Computed values

When CdSi4P4Cl2 (space group P-3m1) is calculated with r2SCAN+rVV10, the heat of formation is -0.5 eV per atom.